{"compound": "PtPd₆Ge₂", "space_group": "R3̄m", "method": "r²SCAN", "principal EFG component V_zz at the Ge site [×10²¹ V/m²]": -3.58, "Ge-site field-gradient asymmetry parameter": 0.00, "modulus of the germanium nuclear quadrupole coupling e²Qq/h [MHz]": 16.9, "highest nuclear quadrupole resonance frequency of germanium [MHz]": 2.82}
{"compound": "LaNi3PdB", "space_group": "P6/mmm", "method": "r²SCAN", "volume-normalised absorption cross-section of a small spherical particle in water over 400–700 nm [μm²/μm³]": 14, "volume-normalised absorption cross-section of a small spherical particle in water over 700–1350 nm [μm²/μm³]": 5.3}
{"compound": "BiAg₆Br₁₂", "space_group": "R3̄", "method": "r2SCAN+rVV10", "PDOS(E_F) of silver 4d orbitals per eV per atom of Ag": 0.72, "PDOS(E_F) of bismuth 6s orbitals per eV per atom of Bi": 0.028, "PDOS(E_F) of bismuth 6p orbitals per eV per atom of Bi": 0.014, "PDOS(E_F) of bromine 4p orbitals per eV per atom of Br": 0.77}
{"compound": "ScY₃P₄", "space_group": "Cmmm", "method": "r²SCAN", "K_0 [GPa]": 92}